alpha-aluminum(III) oxide, Tc_Al defect, charge +2, spin 1, about C1 symmetry, nucleus: Al with 6 O at 1.79 to 2.12 Å, 2.88 Å from the atom with the most spin by PBEsol on HSE06 geometries (remark: the isotropic part lacks core polarization) -> isotropic component of the aluminum-27 hyperfine interaction 8.80 MHz, ²⁷Al anisotropic hyperfine constant b (A∥ = a + 2b) 1.05 MHz
wurtzite AlN (space group P63mc), Ca on Al's site next to Ga on Al's site, charge +1, spin 1, about C1 symmetry, nucleus: Al with 4 N at 1.85 to 1.93 Å, 1.93 Å from the atom with the most spin by HSE06 (remark: the isotropic part lacks core polarization) -> isotropic component of the aluminum-27 hyperfine interaction -11.4 MHz, ²⁷Al anisotropic hyperfine constant b (A∥ = a + 2b) 0.47 MHz